Simulation summary

Task: estimate the DFT (r2SCAN) result for CsHF (space group C2/m, #12) (remark: doubtful).
Answer: static dielectric constant κ 5.6